Calculated properties

When Mg2Pd3Au (space group Cmmm) is calculated with r²SCAN (remark: metallic, and in good metals electrons carry most of the heat), the ratio of bulk modulus to shear modulus is 2.66, the longitudinal sound velocity vL is 4.41 km/s, the shear-wave speed cs is 2.21 km/s, the average elastic wave velocity vm is 2.47 km/s, the ΘD is 294 K and the κ_min is 0.78 W m⁻¹ K⁻¹.
When Ag3Zn (space group P4/mmm) is calculated with r²SCAN (remark: metallic, and in good metals electrons carry most of the heat), the ratio of bulk modulus to shear modulus is 3.83, the longitudinal sound velocity vL is 3.80 km/s, the shear-wave speed cs is 1.67 km/s, the average elastic wave velocity vm is 1.89 km/s, the ΘD is 221 K and the κ_min is 0.62 W m⁻¹ K⁻¹.
We ran r²SCAN on ZrPtGe (space group F-43m) and found that its ratio of bulk modulus to shear modulus is 2.36, its longitudinal sound velocity vL is 4.92 km/s, its shear-wave speed cs is 2.56 km/s, its average elastic wave velocity vm is 2.87 km/s, its ΘD is 317 K and its κ_min is 0.77 W m⁻¹ K⁻¹.
When TaPt5Zn4 (space group P4/mmm) is calculated with r²SCAN (remark: metallic, and in good metals electrons carry most of the heat), the ratio of bulk modulus to shear modulus is 2.56, the longitudinal sound velocity vL is 4.40 km/s, the shear-wave speed cs is 2.23 km/s, the average elastic wave velocity vm is 2.50 km/s, the ΘD is 304 K and the κ_min is 0.83 W m⁻¹ K⁻¹.
We ran r²SCAN on YbAg2Si2 (space group I4/mmm) (remark: metallic, and in good metals electrons carry most of the heat) and found that its ratio of bulk modulus to shear modulus is 1.94, its longitudinal sound velocity vL is 4.42 km/s, its shear-wave speed cs is 2.45 km/s, its average elastic wave velocity vm is 2.73 km/s, its ΘD is 307 K and its κ_min is 0.74 W m⁻¹ K⁻¹.
When C14H8Mn2MoN12 (space group P-1) is calculated with r2SCAN+rVV10, the ratio of bulk modulus to shear modulus is 1.88, the longitudinal sound velocity vL is 4.31 km/s, the shear-wave speed cs is 2.41 km/s, the average elastic wave velocity vm is 2.68 km/s, the ΘD is 340 K and the κ_min is 0.92 W m⁻¹ K⁻¹.
When SmOBr (space group P4/nmm) is calculated with r2SCAN+rVV10, the ratio of bulk modulus to shear modulus is 1.37, the longitudinal sound velocity vL is 3.42 km/s, the shear-wave speed cs is 2.08 km/s, the average elastic wave velocity vm is 2.30 km/s, the ΘD is 251 K and the κ_min is 0.56 W m⁻¹ K⁻¹.
We ran r2SCAN+rVV10 on Ag2SiSe3 (space group Cc) and found that its ratio of bulk modulus to shear modulus is 2.33, its longitudinal sound velocity vL is 3.33 km/s, its shear-wave speed cs is 1.74 km/s, its average elastic wave velocity vm is 1.95 km/s, its ΘD is 204 K and its κ_min is 0.47 W m⁻¹ K⁻¹.
When LiSmSn (space group P63mc) is calculated with r²SCAN (remark: metallic, and in good metals electrons carry most of the heat), the ratio of bulk modulus to shear modulus is 1.23, the longitudinal sound velocity vL is 4.26 km/s, the shear-wave speed cs is 2.66 km/s, the average elastic wave velocity vm is 2.93 km/s, the ΘD is 301 K and the κ_min is 0.63 W m⁻¹ K⁻¹.
When HoNiGe2 (space group Cmcm) is calculated with r²SCAN (remark: metallic, and in good metals electrons carry most of the heat), the ratio of bulk modulus to shear modulus is 2.59, the longitudinal sound velocity vL is 4.39 km/s, the shear-wave speed cs is 2.22 km/s, the average elastic wave velocity vm is 2.49 km/s, the ΘD is 286 K and the κ_min is 0.73 W m⁻¹ K⁻¹.
We ran r²SCAN on CoPt6Zn (space group P4/mmm) (remark: metallic, and in good metals electrons carry most of the heat) and found that its ratio of bulk modulus to shear modulus is 2.93, its longitudinal sound velocity vL is 4.37 km/s, its shear-wave speed cs is 2.12 km/s, its average elastic wave velocity vm is 2.38 km/s, its ΘD is 290 K and its κ_min is 0.80 W m⁻¹ K⁻¹.
When BiInTe2 (space group R3m) is calculated with r2SCAN+rVV10, the ratio of bulk modulus to shear modulus is 1.91, the longitudinal sound velocity vL is 2.56 km/s, the shear-wave speed cs is 1.42 km/s, the average elastic wave velocity vm is 1.58 km/s, the ΘD is 145 K and the κ_min is 0.28 W m⁻¹ K⁻¹.
When Ba2Ag2SbP (space group P-6m2) is calculated with r2SCAN+rVV10, the ratio of bulk modulus to shear modulus is 1.63, the longitudinal sound velocity vL is 3.86 km/s, the shear-wave speed cs is 2.24 km/s, the average elastic wave velocity vm is 2.49 km/s, the ΘD is 243 K and the κ_min is 0.50 W m⁻¹ K⁻¹.
We ran r2SCAN+U on Ca2CoRhO6 (space group P-1) and found that its ratio of bulk modulus to shear modulus is 2.68, its longitudinal sound velocity vL is 7.10 km/s, its shear-wave speed cs is 3.54 km/s, its average elastic wave velocity vm is 3.97 km/s, its ΘD is 528 K and its κ_min is 1.6 W m⁻¹ K⁻¹.
When Na6CaCl8 (space group Fm-3m) is calculated with r²SCAN, the ratio of bulk modulus to shear modulus is 1.58, the longitudinal sound velocity vL is 4.38 km/s, the shear-wave speed cs is 2.57 km/s, the average elastic wave velocity vm is 2.85 km/s, the ΘD is 294 K and the κ_min is 0.64 W m⁻¹ K⁻¹.
We ran r²SCAN on Tb6Ni2Ga (space group Immm) (remark: metallic, and in good metals electrons carry most of the heat) and found that its ratio of bulk modulus to shear modulus is 2.54, its longitudinal sound velocity vL is 3.26 km/s, its shear-wave speed cs is 1.65 km/s, its average elastic wave velocity vm is 1.85 km/s, its ΘD is 190 K and its κ_min is 0.43 W m⁻¹ K⁻¹.